First-principles data

Compound	Space group	Case	Method	Remark	Result
La3Ni3Ge2	-	(001) slab, film thickness ~8 Å, plane indexed on the ordered lattice, Sc replacing the outermost La atoms	PBEsol	-	mean nearest-neighbour (NN) spacing 2.488 angstrom; distance between the outermost atomic planes 5.065 angstrom; nearest-neighbour separation between a substitutional atom and the host film 2.865 angstrom
Ir2Rh	I4_1/amd, #141	(001) surface plane, t_film = 5.7 Å	r2SCAN	-	mean nearest-neighbour (NN) spacing 2.639 angstrom; slab thickness between the outermost nuclei 3.688 angstrom; minimum interatomic distance 2.629 angstrom
V8Ru	I4/mmm, #139	(110) surface plane, t_film = 12.6 Å	r2SCAN	-	mean nearest-neighbour (NN) spacing 2.523 angstrom; slab thickness between the outermost nuclei 10.40 angstrom; minimum interatomic distance 2.518 angstrom
chalcopyrite GaAlAs2	I-42d, #122	(110) surface plane, t_film = 6.0 Å	HSE06	-	mean nearest-neighbour (NN) spacing 2.442 angstrom; slab thickness between the outermost nuclei 4.473 angstrom; minimum interatomic distance 2.427 angstrom
La2Ni2Ga	Cmmm	(100) surface, 9.8 Å film	r2SCAN	-	mean nearest-neighbour (NN) spacing 2.620 angstrom; slab thickness between the outermost nuclei 7.901 angstrom; minimum interatomic distance 2.457 angstrom
CdHg3Te4	R3m, #160	(11-20) surface plane, t_film = 11.5 Å	r2SCAN	-	mean nearest-neighbour (NN) spacing 2.798 angstrom; slab thickness between the outermost nuclei 9.737 angstrom; minimum interatomic distance 2.773 angstrom
PdAgF4	C2/m, #12	(100) surface plane, t_film = 14.3 Å	PBEsol	-	mean nearest-neighbour (NN) spacing 2.050 angstrom; slab thickness between the outermost nuclei 13.24 angstrom; minimum interatomic distance 1.955 angstrom
LiLuNiGe	F-43m, #216	(110) surface plane, t_film = 8.7 Å	r2SCAN	-	mean nearest-neighbour (NN) spacing 2.521 angstrom; slab thickness between the outermost nuclei 9.738 angstrom; minimum interatomic distance 2.382 angstrom
Ta3NbC	C2/m, #12	(110) surface plane, t_film = 12.5 Å	r2SCAN	-	mean nearest-neighbour (NN) spacing 2.336 angstrom; slab thickness between the outermost nuclei 11.92 angstrom; minimum interatomic distance 2.037 angstrom
WIrCo2	-	(010) film, about 9 Å thick ({10-10} on the underlying hexagonal axes), with Rh for the outermost Ir	PBEsol	-	mean nearest-neighbour (NN) spacing 2.460 angstrom; distance between the outermost atomic planes 7.302 angstrom; nearest-neighbour separation between a substitutional atom and the host film 2.519 angstrom
SnP2O6F2	P-3, #147	two-dimensional (2D) nanosheet, 2L	HSE06+D3	-	mean nearest-neighbour (NN) spacing 1.559 angstrom; distance between the outermost atomic planes 13.03 angstrom; average interlayer spacing 6.781 angstrom
Mn5Co	Cmmm, #65	(100) surface plane, t_film = 5.2 Å	PBEsol	doubtful	mean nearest-neighbour (NN) spacing 2.385 angstrom; slab thickness between the outermost nuclei 3.637 angstrom; minimum interatomic distance 2.362 angstrom
hexagonal Fe3Ge	-	(10-11) surface plane, t_film = 15.1 Å	PBEsol	-	mean nearest-neighbour (NN) spacing 2.442 angstrom; slab thickness between the outermost nuclei 14.12 angstrom; minimum interatomic distance 2.352 angstrom
V2Se3	C2/m, #12	two-dimensional (2D) nanosheet, 2L	r²SCAN+D3(BJ)	-	mean nearest-neighbour (NN) spacing 2.458 angstrom; distance between the outermost atomic planes 10.94 angstrom; average interlayer spacing 6.509 angstrom
AlTiSiN	P6_3mc, #186	(11-20) surface plane, t_film = 5.7 Å	r2SCAN	doubtful: the cells may differ in a second way, such as a distortion that only some of them made, so their differences needn't come from the stated change	mean nearest-neighbour (NN) spacing 2.052 angstrom; minimum interatomic distance 1.746 angstrom
BaSrCu2Si2	-	(11-20) film, about 8 Å thick, with La for the outermost Ba	PBEsol	-	mean nearest-neighbour (NN) spacing 2.579 angstrom; distance between the outermost atomic planes 6.253 angstrom; nearest-neighbour separation between a substitutional atom and the host film 3.088 angstrom
SrCu4Sn2	I4/mcm, #140	(101) surface plane, t_film = 8.4 Å	r2SCAN	-	mean nearest-neighbour (NN) spacing 2.591 angstrom; slab thickness between the outermost nuclei 7.345 angstrom; minimum interatomic distance 2.389 angstrom
NiAs-type BaO	P6_3/mmc, #194	(10-10) surface plane, t_film = 13.0 Å	HSE06	-	mean nearest-neighbour (NN) spacing 2.666 angstrom; slab thickness between the outermost nuclei 11.59 angstrom; minimum interatomic distance 2.593 angstrom
Mn2ZnC	R-3m	(11-20) surface, 4.2 Å film	PBEsol	-	mean nearest-neighbour (NN) spacing 2.043 angstrom; slab thickness between the outermost nuclei 2.884 angstrom; minimum interatomic distance 1.843 angstrom
InGa2As2Sb	Imm2, #44	(100) surface plane, t_film = 8.4 Å	r2SCAN	-	mean nearest-neighbour (NN) spacing 2.510 angstrom; slab thickness between the outermost nuclei 7.221 angstrom; minimum interatomic distance 2.427 angstrom
Nb5In	P4/mmm	(110) surface, 9.6 Å film	r2SCAN	-	mean nearest-neighbour (NN) spacing 2.755 angstrom; slab thickness between the outermost nuclei 8.138 angstrom; minimum interatomic distance 2.642 angstrom
TaAgS2	P6_3/mmc, #194	(10-10) surface plane, t_film = 8.5 Å	r2SCAN	-	mean nearest-neighbour (NN) spacing 2.423 angstrom; slab thickness between the outermost nuclei 7.059 angstrom; minimum interatomic distance 2.395 angstrom
Cu2HgGeS3Te	Cm	(010) surface, 4.0 Å film	HSE06	-	mean nearest-neighbour (NN) spacing 2.333 angstrom; slab thickness between the outermost nuclei 3.518 angstrom; minimum interatomic distance 2.220 angstrom
CaSn2S5	Pmmn, #59	two-dimensional (2D) nanosheet, 1 ML	r²SCAN+D3(BJ)	-	mean nearest-neighbour (NN) spacing 2.427 angstrom; distance between the outermost atomic planes 6.527 angstrom; cell length a 3.797 angstrom; unit-cell edge length b 6.506 angstrom
BaZn	-	(110) film, about 11 Å thick, with Ca for the outermost Ba	PBEsol	-	mean nearest-neighbour (NN) spacing 3.156 angstrom; distance between the outermost atomic planes 7.959 angstrom; nearest-neighbour separation between a substitutional atom and the host film 3.068 angstrom
Hf3Si	I4/mmm, #139	(100) surface plane, t_film = 8.2 Å	r2SCAN	-	mean nearest-neighbour (NN) spacing 2.869 angstrom; slab thickness between the outermost nuclei 6.272 angstrom; minimum interatomic distance 2.804 angstrom
TaVMo2O11	R3m, #160	two-dimensional (2D) nanosheet, 2L	HSE06+D3	-	mean nearest-neighbour (NN) spacing 1.760 angstrom; distance between the outermost atomic planes 17.40 angstrom; average interlayer spacing 8.432 angstrom
Rb2Cd2SSe2	C2/m	(110) surface, 4.1 Å film	HSE06	-	mean nearest-neighbour (NN) spacing 2.661 angstrom; slab thickness between the outermost nuclei 2.804 angstrom; minimum interatomic distance 2.363 angstrom
Ru3Ni	P-6m2	(11-20) surface, 6.7 Å film	r2SCAN	-	mean nearest-neighbour (NN) spacing 2.480 angstrom; slab thickness between the outermost nuclei 5.247 angstrom; minimum interatomic distance 2.357 angstrom
Zr8C3N2	C2/m	(110) surface, 11.1 Å film	r2SCAN	-	mean nearest-neighbour (NN) spacing 2.221 angstrom; slab thickness between the outermost nuclei 9.673 angstrom; minimum interatomic distance 2.119 angstrom
DyCo2Si2	I4/mmm, #139	(100) surface plane, t_film = 3.8 Å	PBEsol	-	mean nearest-neighbour (NN) spacing 2.349 angstrom; slab thickness between the outermost nuclei 2.416 angstrom; minimum interatomic distance 2.254 angstrom
GaTaO4	Pbcn, #60	(010) surface plane, t_film = 17.4 Å	HSE06	-	mean nearest-neighbour (NN) spacing 1.900 angstrom; slab thickness between the outermost nuclei 16.11 angstrom; minimum interatomic distance 1.836 angstrom